DFT results

We ran r²SCAN+rVV10 on Hg3AlTe3Br3 (R3) and found that its shear modulus is 10 GPa and its Young's modulus is 25 GPa.
When orthorhombic MoO3(100) on hexagonal InN(11-20), lattice match 2 is calculated with r²SCAN+rVV10, the work of separation is 0.406 J/m², the shortest distance across is 2.26 Å and the interface dipole is 1.25 eV.
We ran r²SCAN+rVV10 on Fm-3m RbI(100) on Pnma CsPbBr3(010) and found that its work of separation is 0.280 J/m², its shortest distance across is 3.40 Å and its interface dipole is -0.743 eV.
When cubic Laves phase ScNi2(110) on cubic ZnS(110) is calculated with r²SCAN+rVV10 (remark: this method failed a lab check: work of separation), the work of separation is 1.89 J/m².
We ran r²SCAN+rVV10 with HSE06 band edges on a film of cubic NaF(100) on orthorhombic AgCu2PS4(110) and found that its valence offset (film less substrate) is -3.09 eV and its conduction offset (film less substrate) is 3.25 eV.
When hexagonal Ni3N(11-21) on triclinic In4Sn3O12(001) is calculated with r²SCAN+rVV10 (remark: this method failed a lab check: work of separation), the work of separation is 2.05 J/m².
When orthorhombic Tl2BeF4(011) on tetragonal BaTiO3(100) is calculated with r²SCAN+rVV10, the work of separation is 0.815 J/m², the shortest distance across is 2.00 Å and the interface dipole is -0.927 eV.
We ran r²SCAN+rVV10 on I4/mcm Ba3SiO5(110) on Pmc21 AlGaN2(100) [wurtzite (11-20)] and found that its work of separation is 2.00 J/m², its shortest distance across is 1.80 Å and its interface dipole is -2.90 eV.
When a film of PbFCl-type NdOCl(001) on tetragonal AgGaS2(101) is calculated with r²SCAN+rVV10 with HSE06 band edges (remark: 4f levels left out), the valence offset (film less substrate) is -2.14 eV and the conduction offset (film less substrate) is 1.53 eV.
When Ta5C4N (I4/m, #87) is calculated with r2SCAN, the energy given off on taking up solid Cu is 0.00 eV per Cu atom and the mass that the first step takes up as Cu is 0.0 %.
When bcc Mo(110) on tetragonal LaOCl(001) is calculated with r²SCAN+rVV10, the shortest distance across is 2.52 Å and the interface dipole is 0.798 eV.
We ran r²SCAN+rVV10 on γ-Bi2MoO6(120) on olivine-type Ca2GeO4(100) and found that its work of separation is 0.918 J/m², its shortest distance across is 2.13 Å and its interface dipole is 2.22 eV.
When K0.5Na0.5NbO3/AgTa0.25Nb0.75O3 on K0.5Na0.5NbO3(001) is calculated with a dielectric-dependent hybrid with spin–orbit coupling (remark: this method failed a lab check: barrier for electrons), the electron barrier from the first layer into the second is 0.0262 eV.
We ran r²SCAN+rVV10 with HSE06 band edges on Fm-3m Li3Sb(110) on F-43m YPtSb(110) and found that its valence offset (film less substrate) is -0.540 eV and its conduction offset (film less substrate) is -0.154 eV.
When trigonal AlPO4(0001) on trigonal SrGeTeO6(0001) is calculated with r²SCAN+rVV10, the work of separation is 2.14 J/m², the shortest distance across is 1.90 Å and the interface dipole is 6.74 eV.
We ran r²SCAN+rVV10 on α-Ti3AlC2(0001) on cubic BAs(110) and found that its shortest distance across is 2.21 Å and its interface dipole is -0.0518 eV.
We ran r²SCAN+rVV10 on SnSe on MgAl2S4 and found that its binding energy is 15.3 meV/Å², its spacing is 3.48 Å and its interface dipole is 0.143 eV.
We ran r²SCAN+rVV10 on hexagonal AlN(10-10) on tetragonal MgF2(110) and found that its work of separation is 1.60 J/m², its shortest distance across is 1.79 Å and its interface dipole is -0.446 eV.
We ran r2SCAN on niobium tungsten boride (Nb2WB2) (P4/mbm, #127) and found that its theoretical band gap is 0.00 eV.
We ran r2SCAN on ZrNb2AlC2 (Cmcm) and found that its density is 6.40 g/cm³, its energy above competing phases is 17 meV/atom, its cohesive energy is 6.95 eV/atom and its states at Fermi level is 0.34 per eV per atom.
We ran r²SCAN+rVV10 with HSE06 band edges on a cubic TiW(100) [bcc (100)] contact on tetragonal Ba3SiO5(001) (remark: this method failed a lab check: a barrier's change between two metals on one substrate) and found that its electron barrier is 2.02 eV and its hole barrier is 2.92 eV.
When Pm-3m BaSnO3(110) on F-43m CuI(110) is calculated with r²SCAN+rVV10 with HSE06 band edges, the valence offset (film less substrate) is -2.27 eV and the conduction offset (film less substrate) is -2.24 eV.
We ran r²SCAN+rVV10 on cubic InP(110) on orthorhombic Ag2SeO4(011) and found that its work of separation is 1.12 J/m², its shortest distance across is 2.19 Å and its interface dipole is -0.0385 eV.
When the BiTeCl/CdPSe3 vdW heterojunction is calculated with HSE06 with r²SCAN's spin-orbit shift, the theoretical lower sheet's gap is 2.37 eV and the theoretical upper sheet's gap is 1.54 eV.